DFT results

Ti2NbP (#62) by DFT-r2SCAN => E_f -0.9 eV/atom
Ba3SrBi2O9 (#164) by DFT-r2SCAN => E_f -2.2 eV/atom
Au3InBi2 (#63) by r2SCAN+rVV10 => E_f -0.1 eV/atom
Ag3TaTe4 (P-43m) by r2SCAN+rVV10 => E_f -0.2 eV/atom
Rb2SF6 (#225) by DFT-r2SCAN => E_f -2.2 eV/atom
Mg2Ag (#227) by DFT-r2SCAN => E_f -0.2 eV/atom
Y4Pd (#122) by DFT-r2SCAN => E_f -0.3 eV/atom
MgZrRuRh (#216) by DFT-r2SCAN => E_f -0.6 eV/atom